Formula	Space group	System	Theory	Cell volume per atom [A^3/atom]
ordered NiGe0.5Si0.5	Pmc2_1	(001) biaxial strain, ε = -1.2%	DFT (PBEsol)	12.4